DFT results

## SnGe4C (space group P3m1), (11-20) surface, 7.8 Å film
optB88-vdW results
electron affinity: 4.39 eV

## orthorhombic hafnium silicate(100) (space group No. 31), 7.5 Å thin film
MACE-MPA-0+D3(BJ) (machine-learned potential) results
surface energy per unit area: 1.39 J m⁻²

## monoclinic NiCuSe2S2 (space group No. 10)
GGA-PBEsol results
ΔEf: -0.21 eV/atom

## trigonal Ni2SbPS6 (space group No. 157), two-dimensional (2D) nanosheet, 2L
DFT-LDA results
net magnetic moment μ: 0.00 μ_B/atom

## monoclinic calcium cyanamide (space group No. 12), neutral calcium monovacancy, -0.5% biaxial strain in the (0001) plane, 32-atom supercell
WC results
remark: doubtful: the moment doesn't fit the electron count, so bands are partly filled on this k-mesh
total magnetization of the cell: 1.5 Bohr magnetons
largest local magnetic moment (spin contribution): 0.139 Bohr magnetons

## orthorhombic Co3Fe2Ni(110) (space group No. 25), 4.0 Å thin film
MEAM (force field) results
surface energy per unit area: 1.95 J m⁻²

## Ga5SbP6 (space group P1)
PET-OMAD-S (machine-learned potential) results
volume per atom: 20.7 Å3/atom

## hexagonal SbIn2Bi3 (space group No. 187)
r²SCAN results
mean density of states in a window of roughly ±0.4 eV centred on EF: 0.527 states/eV per atom